At the r²SCAN molecular dynamics level, the recoil ejection of HfCl from the surface of hydroxylated monoclinic HfO2(001), with 7.6 bridging OH per nm², then modified (OH replaced by Cl: 1.9 per nm²) (kick along the outward normal to the group HfCl as a whole, which has 5 Hf-O bonds to the surface and whose Hf lies 2.25 Å below the highest atom, 1.06 nm² cell at 0 K, one trajectory after a recoil of 20.37 eV, the departing fragment being the kicked atoms with any ligands that hung on them, less any that have broken away) (remark: may be off, as the trajectory didn't conserve energy well) shows a greatest force pulling the departing fragment back of 6.76 eV/Å and a rise of the departing fragment at the greatest force of 1.13 Å.